DFT results

Sc3GeN2 [P63/mmc] | r²SCAN | ε_misfit on AlN(0001) (best match with symmetry retained) 3.5 % | minimum coincidence cell area A_min on AlN(0001) for misfit up to 2% 109 Å² | lattice mismatch strain with AlN(0001) for the best simple match that retains symmetry 3.5 % | epitaxial strain on AlN(0001) (best simple match) 3.5 %
Sc3TaN4 [P63/mmc] | r²SCAN | ε_misfit on AlN(0001) (best match with symmetry retained) 0.3 % | minimum coincidence cell area A_min on AlN(0001) for misfit up to 2% 8 Å² | lattice mismatch strain with AlN(0001) for the best simple match that retains symmetry 0.3 % | epitaxial strain on AlN(0001) (best simple match) 0.3 %